{"formula": "[FeBr2(H2O)4]+ in aqueous media", "case": "octahedral, S = 5/2", "xc": "ωB97M-V/SMD//B3LYP-D4 with no outer waters", "Wiberg index for the iron–bromine bond": 0.60, "WBI_min(Fe–OH2)": 0.16, "largest Fe–O(water) Wiberg bond index": 0.22}